Simulation summary

1. orthorhombic NiPtV [Pmmm, #47], biaxially strained by -1.5% in the (001) plane: LDA electronic density of states near the Fermi level (within about 0.2 eV) 0.771 states/eV per atom
2. monoclinic Nb3TaP4 [Pm, #6], [001] axis strained uniaxially by +1%: AM05 electronic density of states near the Fermi level (within about 0.2 eV) 0.720 states/eV per atom
3. TeSe3 [P4/mmm], +1.6% uniaxial strain along [001]: r2SCAN electronic density of states near the Fermi level (within about 0.2 eV) 0.523 states/eV per atom, axial stress under uniaxial loading (tensile positive) 1.135 GPa
4. cubic CuSr2AsO6 [Fm-3m, #225], same cell size and shape as Sr2CuSbO6: SCAN electronic density of states near the Fermi level (within about 0.2 eV) 0.648 states/eV per atom
5. rhombohedral Cu5Ir [R-3m, #166]: PBEsol electronic density of states near the Fermi level (within about 0.2 eV) 0.626 states/eV per atom
6. Ti2Te3S, sheet, +3% biaxial strain in its plane: WC (remark: doubtful) electronic density of states near the Fermi level (within about 0.2 eV) 0.479 states/eV per atom
7. cubic NdTe [Fm-3m, #225]: PBE electronic density of states near the Fermi level (within about 0.2 eV) 2.497 states/eV per atom, mean Fermi velocity ⟨vF⟩ 0.980 10⁵ m/s, spin polarization ratio near the Fermi energy 88.93 %, maximum atom-resolved spin moment 3.300 μ_B [experiment: ordered moment = 1.1 μB (cubic, for Nd, 4.2 K)]
8. C54 TiSi2: MS2 electronic density of states near the Fermi level (within about 0.2 eV) 0.354 states/eV per atom
9. orthorhombic Ru3VTa2Si3 [Amm2, #38], same cell size and shape as Zr2VRu3Si3: SCAN electronic density of states near the Fermi level (within about 0.2 eV) 0.654 states/eV per atom, spin polarization ratio near the Fermi energy 22.66 %, maximum atom-resolved spin moment 1.784 μ_B
10. tetragonal SnPbLi2 [P4/mmm, #123]: PBE+D3 (remark: doubtful: the k-mesh, or the interpolation on it, may be too coarse) electronic density of states near the Fermi level (within about 0.2 eV) 0.389 states/eV per atom, mean Fermi velocity ⟨vF⟩ 10.16 10⁵ m/s
11. cubic PdFe3 [Pm-3m, #221]: PBEsol (remark: not the ground state) electronic density of states near the Fermi level (within about 0.2 eV) 1.227 states/eV per atom, mean Fermi velocity ⟨vF⟩ 3.069 10⁵ m/s, spin polarization ratio near the Fermi energy -21.88 %, maximum atom-resolved spin moment 2.442 μ_B
12. rock-salt ScN: PBEsol electronic density of states near the Fermi level (within about 0.2 eV) 0.029 states/eV per atom, Hill shear modulus 167.7 GPa, E_Hill 399.2 GPa, C11 431.4 GPa, C12 106.2 GPa, C44 171.2 GPa
13. hexagonal Co9Fe [P-6m2, #187], pressurized to 3 GPa: WC electronic density of states near the Fermi level (within about 0.2 eV) 0.971 states/eV per atom, spin polarization ratio near the Fermi energy -53.27 %, maximum atom-resolved spin moment 2.177 μ_B
14. monoclinic W3Ge2Si4 [Cm, #8]: LDA electronic density of states near the Fermi level (within about 0.2 eV) 0.132 states/eV per atom
15. cubic AgTa3 [Pm-3m, #221]: PBEsol electronic density of states near the Fermi level (within about 0.2 eV) 1.157 states/eV per atom, mean Fermi velocity ⟨vF⟩ 3.788 10⁵ m/s
16. monoclinic NiCoFe [P2/m, #10], [001] axis strained uniaxially by +1.6%: PBEsol electronic density of states near the Fermi level (within about 0.2 eV) 0.817 states/eV per atom, spin polarization ratio near the Fermi energy -62.72 %, maximum atom-resolved spin moment 2.696 μ_B
17. Ir2ZnSi2 [P-3m1]: PBE electronic density of states near the Fermi level (within about 0.2 eV) 0.316 states/eV per atom
18. TiSSe [P3m1]: r2SCAN electronic density of states near the Fermi level (within about 0.2 eV) 0.178 states/eV per atom, mean Fermi velocity ⟨vF⟩ 3.553 10⁵ m/s
19. tetragonal InYN2 [P4/mmm, #123]: RPBE (remark: doubtful) electronic density of states near the Fermi level (within about 0.2 eV) 0.040 states/eV per atom
20. tetragonal MnCdTe2 [P4/mmm, #123]: PBE (remark: not the ground state) electronic density of states near the Fermi level (within about 0.2 eV) 0.298 states/eV per atom, mean Fermi velocity ⟨vF⟩ 5.858 10⁵ m/s, spin polarization ratio near the Fermi energy 45.14 %, maximum atom-resolved spin moment 4.186 μ_B, energy relative to the Pmn21 phase 137.6 meV/atom
21. D019 GaTi3: PBE (remark: doubtful) electronic density of states near the Fermi level (within about 0.2 eV) 0.754 states/eV per atom
22. YTlGe [Cmcm]: vdW-DF-cx electronic density of states near the Fermi level (within about 0.2 eV) 0.514 states/eV per atom
23. orthorhombic Ni2Mn2N [Cmmm, #65], pressurized to 12 GPa: WC electronic density of states near the Fermi level (within about 0.2 eV) 0.719 states/eV per atom, spin polarization ratio near the Fermi energy -25.00 %, maximum atom-resolved spin moment 2.301 μ_B
24. trigonal ZrHf2C2N [P3m1, #156]: LDA electronic density of states near the Fermi level (within about 0.2 eV) 0.172 states/eV per atom
25. tetragonal Zn2HfSr [P4/mmm, #123], [001] axis strained uniaxially by +2%: r2SCAN electronic density of states near the Fermi level (within about 0.2 eV) 0.462 states/eV per atom
26. cubic TiVSi [F-43m, #216]: PBE electronic density of states near the Fermi level (within about 0.2 eV) 1.065 states/eV per atom, mean Fermi velocity ⟨vF⟩ 3.307 10⁵ m/s, spin polarization ratio near the Fermi energy -29.61 %, maximum atom-resolved spin moment 1.987 μ_B
27. NaCuAs [P63/mmc], on the lattice of NaAgAs: PBE (remark: doubtful) electronic density of states near the Fermi level (within about 0.2 eV) 0.494 states/eV per atom
28. tetragonal Al3CuNi2 [P4mm, #99], [001] axis strained uniaxially by +2.4%: LAK electronic density of states near the Fermi level (within about 0.2 eV) 0.343 states/eV per atom
29. monoclinic Cr3Se4, [010] axis strained uniaxially by +1%: MS2 electronic density of states near the Fermi level (within about 0.2 eV) 0.261 states/eV per atom, spin polarization ratio near the Fermi energy 77.99 %, maximum atom-resolved spin moment 3.485 μ_B, strain energy 0.618 meV/atom, axial stress under uniaxial loading (tensile positive) 1.056 GPa [experiment: unstrained Cr3Se4 (C2/m): ordered moment = 3 μB (for Cr, 4.2 K, Cr II site)]
30. FeCoPtNi [Pmmm]: PBE electronic density of states near the Fermi level (within about 0.2 eV) 0.673 states/eV per atom, spin polarization ratio near the Fermi energy -41.00 %, maximum atom-resolved spin moment 2.842 μ_B
31. cubic Co3ScC [Pm-3m, #221]: TPSS (remark: doubtful) electronic density of states near the Fermi level (within about 0.2 eV) 0.350 states/eV per atom
32. hexagonal AgY6Zn [P-6m2, #187]: PW91 electronic density of states near the Fermi level (within about 0.2 eV) 1.242 states/eV per atom